Calculated properties

r²SCAN+D3(BJ) run on cubic MgCu6O8 (#225), neutral V_O, 30-atom supercell finished: electronic density of states near the Fermi level (within about 0.4 eV) = 0.455 states/eV per atom